| Compound | Symmetry | Case | Theory | Remark | Result |
|---|---|---|---|---|---|
| RbPu2O6 | P-1 | - | DFT-r2SCAN | - | nearest-neighbour Pu–O distance 1.88 Å; nearest-neighbour Rb–O distance 3.10 Å |
| ZnInAlO₄ | No. 63 | magnesium substitutional on indium, defect formation energy minimized over growth conditions | r2SCAN with HSE06 band edges | further charges may be stable | ΔEf(q = 0) with the Fermi energy at the VBM 1.26 eV |
| Ni₂AuGa₂ | No. 127 | - | DFT-r2SCAN | - | absolute value of the nuclear quadrupole coupling constant of gold 61.9 MHz; position of the highest-frequency peak in the gold NQR spectrum 30.9 MHz |
| Ba2PdIrO6 | C2/m | - | DFT-r2SCAN | - | absolute value of the nuclear quadrupole coupling constant of iridium 656 MHz; position of the highest-frequency peak in the iridium NQR spectrum 337 MHz |
| ZrMnGe | No. 129 | - | r2SCAN + SOC | - | orbital moment per Mn atom (M ∥ c) 0.009 μB; mL(Zr) with spins along the a direction -0.012 μB; mL(Mn) with spins along the a direction 0.011 μB |
| Pm-3m SrTiO3(100) on P4/nmm BiOCl(001) | - | - | r2SCAN+rVV10 with HSE06 band edges | this method missed its lab check | CBO (film − the substrate) 1.94 eV |
| Y₂Ru₃Ga₄ | No. 69 | - | r2SCAN + SOC | - | orbital moment per Y atom (M ∥ c) -0.005 μB; orbital moment per Ga atom (M ∥ c) -0.002 μB; Y orbital moment for magnetization along the b axis -0.008 μB; Ga orbital moment for magnetization along the b axis -0.003 μB |
| InₓGa₁₋ₓN (x = 0.0625)/In₀.₂₅Al₀.₅Ga₀.₂₅N interface on ZnO(10−10) | - | - | HSE06 + SOC | this method failed a lab check: barrier for holes | VBO (first layer − the second layer) 0.278 eV |
| Sc₃OsC₃ | No. 63 | - | DFT-r2SCAN | - | electric field gradient (EFG) Vzz at osmium nuclei -42.3 ×10²¹ V/m²; ηQ(Os) 0.45; absolute value of the nuclear quadrupole coupling constant of osmium 880 MHz; position of the highest-frequency peak in the osmium NQR spectrum 454 MHz |
| FeZnAl₂ | No. 123 | - | r2SCAN + SOC | - | MAE density 0.077 MJ/m³; magnetic anisotropy energy (MAE) 0.025 meV per magnetic atom |
| Bi2Te2Se on PtO2 | - | - | r2SCAN+rVV10 with HSE06 band edges | - | CBO (top layer − the bottom layer) -0.617 eV |
| BaPdAuGe₂ | No. 129 | - | DFT-r2SCAN | - | electric field gradient (EFG) Vzz at palladium nuclei -0.33 ×10²¹ V/m²; ηQ(Pd) 0.00 |